First-principles data

The (001) surface plane of monoclinic FeAsO4 (P2_1/c) (11.0-Å-thick slab) was studied in r²SCAN+rVV10 (remark: not the ground state), where its electron affinity equals 6.20 eV.
Within HISS, LaAu2GaSi (P4/nmm) is found to have a calculated band gap of 0.00 eV.
Within hybrid DFT (HSE06), Ni_Co in L12 CoPt3 (sublattice concentration 1/8) (remark: doubtful: it includes the strain energy of another functional's geometry) is found to have a substitution energy of 0.99 eV.
The (10-10) surface plane of Ba2TiMnSe6 (P-3m1) (6.0-Å-thick slab) was studied in hybrid DFT (HSE06) (remark: not the ground state; doubtful: it includes the strain energy of another functional's geometry), where its surface energy equals 0.20 J/m2.
Neutral Vac_P (next to 3 Al and 1 In) in In2AlP3 (P2_1) (24-atom supercell) was studied in hybrid DFT (HSE06) (remark: doubtful), where its net spin moment of the cell equals 0.000 μB and its largest spin moment on one atom equals 0.000 μB.
Within HSE12s+SOC, Ca3Pd2As4 (C2/m) is found to have a calculated band gap of 0.00 eV.
A (110)-oriented film of TaNbVW (~11 Å thick, outermost Nb replaced by Ti) was studied in hybrid DFT (HSE06), where its calculated band gap equals 0.00 eV.
Neutral Vac_Ag in Ru6IrAg (P4/mmm) (32-atom supercell) was studied in r²SCAN+D3(BJ)-ATM, where its density of states within about 0.4 eV of the Fermi level equals 1.206 states/eV per atom.
Within BLYP, S_Te in CsNaHgTe2 (C2/m) (sublattice concentration 1/12) is found to have a calculated widest gap near the Fermi level of 1.693 eV and a calculated gap between filled and empty levels of 1.693 eV.
The (11-20) surface plane of Mg3La2Zn3 (R3m) (7.5-Å-thick slab) was studied in WC, where its work function equals 2.72 eV.
Within hybrid DFT (HSE06), the (110) surface plane of Co4Pt (I4/m) (12.0-Å-thick slab) is found to have a net moment of 1.75 μB/atom.
Within hybrid DFT (HSE06), the (10-11) surface plane of AlSnO3 (P-31m) (10.8-Å-thick slab) is found to have a calculated smallest direct gap of 2.697 eV.
Within r²SCAN+rVV10, the (110) surface of MnNiSn (F-43m) (4.1 Å film) (remark: doubtful) is found to have a spin polarisation near the Fermi level of -29.63 %.
The (001) surface plane of Sc6Ru5Ge (Immm) (13.5-Å-thick slab) was studied in DFT (PBEsol) (remark: doubtful), where its density of states within about 0.2 eV of the Fermi level equals 0.686 states/eV per atom.
Neutral Vac_La in La2Ir4GeAs3 (P-4m2) (30-atom supercell) was studied in DFT (r2SCAN), where its density of states within about 0.4 eV of the Fermi level equals 0.514 states/eV per atom.
Lu_Nb (next to 5 Au and 9 Nb) in Nb3Au2 (I4/mmm) (sublattice concentration 1/15) was studied in vdW-DF, where its density of states within about 0.4 eV of the Fermi level equals 0.704 states/eV per atom.
The (010) surface plane of Sc6Ir5Pt (Cmmm) (19.9-Å-thick slab) was studied in r²SCAN+SOC, where its density of states within about 0.2 eV of the Fermi level equals 0.542 states/eV per atom.
In4Al3P7 (R3m) was studied in hybrid DFT (HSE06), where its calculated widest gap near the Fermi level equals 1.810 eV and its calculated gap between filled and empty levels equals 1.810 eV.
A (110)-oriented film of Pt8Pd (around 12 Å thick, {100} surface in the parent cubic setting, substitutional Ru on the outermost Pt sites) was studied in DFT (r2SCAN), where its work function equals 5.21 eV.
Within DFT (r2SCAN), Bi3GaO6 (P2_1/c) is found to have a volume of 13.9 Å³/atom.
A (100)-oriented film of Pd4Au4Ag (≈8-Å-thick layer with the outermost Au substituted by Cu, indices in the ordered crystal's lattice basis) was studied in DFT (r2SCAN), where its density of states within about 0.2 eV of the Fermi level equals 0.750 states/eV per atom.
Within HSE12, neutral Vac_Mo (site 3 of 4) in Ti3Mo4RuN8 (Cm) (32-atom supercell) is found to have a density of states within about 0.4 eV of the Fermi level of 0.185 states/eV per atom.
Within r²SCAN+D3(BJ)-ATM, Sb_Te in Mo3S3Se2Te (P3m1) (sublattice concentration 1/4) is found to have a substitution energy of 0.91 eV.
The (100) surface plane of Mg2TaN3 (Cmc2_1) (15.2-Å-thick slab) was studied in DFT (r2SCAN), where its ionization energy equals 4.90 eV.